{"compound": "TiWO5", "space_group": "I-4", "method": "r²SCAN+U, of the electrons alone, at long wavelengths", "birefringence magnitude": 0.053, "refractive index (RI)": 2.374}
{"compound": "SrV10O15", "space_group": "Cmce", "method": "HSE06, on the structure from r²SCAN+U, of the electrons alone, at long wavelengths", "birefringence magnitude": 0.774, "refractive index (RI)": 2.649}
{"compound": "Rb3ReO5", "space_group": "P3121", "method": "r²SCAN0, of the electrons alone, at long wavelengths", "birefringence magnitude": 0.006, "refractive index (RI)": 1.648}
{"compound": "wurtzite CuCl", "space_group": "P63mc", "method": "r²SCAN, of the electrons alone, at long wavelengths", "birefringence magnitude": 0.051, "refractive index (RI)": 2.112, "expt.": "CuCl (F-43m): refractive index = 1.93 (visible light)"}
{"compound": "V2O5", "space_group": "Fdd2", "method": "r²SCAN, of the electrons alone, at long wavelengths", "birefringence magnitude": 0.299, "refractive index (RI)": 1.821, "expt.": "V2O5 (Pmmn): refractive index = 2.42"}
{"compound": "Ti2WO7", "space_group": "C2/m", "method": "r²SCAN+U, of the electrons alone, at long wavelengths", "birefringence magnitude": 0.140, "refractive index (RI)": 2.371}
{"compound": "Sr2Br3F13", "space_group": "P-1", "method": "PBE0, of the electrons alone, at long wavelengths", "birefringence magnitude": 0.203, "refractive index (RI)": 1.435}
{"compound": "Cu2Ti2SnO8", "space_group": "C2/m", "method": "HSE06, on the structure from r²SCAN+U, of the electrons alone, at long wavelengths", "birefringence magnitude": 0.316, "refractive index (RI)": 2.136}
{"compound": "Ba2Sc2O5", "space_group": "Pbam", "method": "r²SCAN, of the electrons alone, at long wavelengths", "birefringence magnitude": 0.023, "refractive index (RI)": 2.025}
{"compound": "LiNbO3", "space_group": "Pna21", "method": "HSE06, of the electrons alone, at long wavelengths", "birefringence magnitude": 0.128, "refractive index (RI)": 2.120, "expt.": "LiNbO3 (R3c): size of the birefringence = 0.09 (single crystal, at 589 nm), refractive index = 2.2 (at 1550 nm)"}
{"compound": "Li5Nb5WO18", "space_group": "P3", "method": "r²SCANh, of the electrons alone, at long wavelengths", "birefringence magnitude": 0.056, "refractive index (RI)": 2.201}
{"compound": "CaVO3", "space_group": "P-1", "method": "HSE06, on the structure from r²SCAN+U, of the electrons alone, at long wavelengths", "birefringence magnitude": 0.280, "refractive index (RI)": 2.075}
{"compound": "SiC", "space_group": "P6cc", "method": "r²SCAN, of the electrons alone, at long wavelengths", "birefringence magnitude": 0.068, "refractive index (RI)": 2.396, "expt.": "SiC (hexagonal (synthetic moissanite), P63mc): size of the birefringence = 0.043 (single crystal, at 589 nm); SiC (phase not stated): refractive index = 2.68 (average)"}
{"compound": "V7SbO20", "space_group": "P1", "method": "r²SCAN, of the electrons alone, at long wavelengths", "birefringence magnitude": 0.323, "refractive index (RI)": 2.383}
{"compound": "Cs2AuPO4", "space_group": "C2/m", "method": "r²SCAN, of the electrons alone, at long wavelengths", "birefringence magnitude": 0.105, "refractive index (RI)": 1.609}
{"compound": "In2O3", "space_group": "Pbcn", "method": "r²SCANh, of the electrons alone, at long wavelengths", "birefringence magnitude": 0.018, "refractive index (RI)": 2.090, "expt.": "In2O3 (Ia-3): refractive index = 2.043 (single crystal, at 800 nm)"}